Simulation summary

[HSE06@PBE] ordered Hf0.5Zr0.5Br4 in No. 3, constrained to the HfZrCl8 lattice: calculated electronic band gap = 3.71 eV